Simulation summary

Compound & Space group & Case & Method & Result \\
\hline
AlN & - & substitutional tantalum on the aluminum site (Ta_{Al}), charge 0, spin 1, about C3v symmetry, nucleus: N with 4 Al at 1.92 to 1.97 Å and 1 Ta at 2.65 Å, 2.65 Å from the atom with the most spin & hybrid DFT (HSE06) & isotropic part of the nitrogen-14 hyperfine tensor -0.72 MHz; nitrogen-14 anisotropic hyperfine parameter (A∥ − a)/2 -0.44 MHz; e²Qq/h (¹⁴N) 1.00 MHz; quadrupole asymmetry parameter 0.00; local spin population from Voronoi analysis 0.039 electrons; PAW-sphere s spin population of the atom -0.001 electrons \\
Ru & Fm-3m & under a constant hydrostatic pressure of 8 GPa, in tension along [100], other stresses relaxed, stress and strain counted from the hydrostatic state & DFT (r2SCAN) & transverse strain along [010] at 1% tensile strain -0.3 %; transverse strain along [010] at 2.5% tensile strain -0.8 %; transverse strain along [010] at 5% tensile strain -1.5 %; transverse strain along [010] at 7.5% tensile strain -2.1 % \\